DFT results

wurtzite AlN with Y on 8.33% of the cation sites, with the dopants filling adjacent basal planes in turn, stress-free, Al44Y4N48 cell, single domain; HSE06 (remark: not checked against measurements); piezoelectric constant e33: 1.57 C m⁻²; piezoelectric constant e31: -0.57 C m⁻²; piezoelectric constant e15: -0.40 C m⁻²; e31,f: -1.13 C m⁻²
Cu2O(100) model of the Cu native oxide, with 5.6 bridging OH sites per nm², reaction O-H* + HfCpCl3 → O-HfCl3* + CpH (HfCpCl3 = trichloro(cyclopentadienyl)hafnium), lateral cell area 1.43 nm², under 10 Pa of gas; transition-state theory on rev-vdW-DF2//r2SCAN+rVV10 (remark: this method missed its lab check on sticking probabilities; includes a rearrangement of the surface; with estimated vibrations); lg(k/s⁻¹) for the reaction starting from the adsorbed state, 250 °C: 4.8
CaGaSn (P63/mmc), r2SCAN structure; r²SCAN; average Fermi velocity: 5.73 ×10⁵ m/s
slab model of the monoclinic Hf0.5Zr0.5O2 (111) surface (P21/c, free-standing, 8 cation layers), layered Hf/Zr ordering, 4 adsorbed H2O per face, 49 Å² surface cell; r2SCAN+rVV10 (remark: this method missed its lab check); specific surface energy (mean of both faces, relative to the crystal and free H2O at 0 K): -0.16 J/m^2; total-energy change on adsorption per H2O added to the pristine slab (negative if stabilizing): -1.380 eV